Crystal; Case; Method; Average Bader charge of Ba [e]; Average Bader charge of Zr [e]; Average Bader charge of W [e]; Average Bader charge of O [e]
P42/nmc tetragonal ZrO2 containing 3.12% barium and 3.12% tungsten on the metal sites; cell and ions relaxed to zero stress, single Zr30BaWO64 SQS cell; r2SCAN+rVV10; 1.53; 2.69; 3.10; -1.33